LiPtSbS3 [P212121], (001) surface | r2SCAN+rVV10 | γ_surf: 0.47 J/m²